Simulation summary

| crystal | space group | functional | Re(ε) at 633 nm | ε2 at 633 nm |
|---|---|---|---|---|
| tetragonal MnGaSi | No. 139 | r2SCAN | 14 | 7.3 |
| tetragonal Mg2Pd9Te | No. 123 | r2SCAN | -4.6 | 23 |
| tetragonal Ca2Ni3GaGe4 | No. 115 | r2SCAN | -1.2 | 13 |
| tetragonal Sr4GaSb4 | No. 137 | r2SCAN+rVV10 | 9.2 | 4.1 |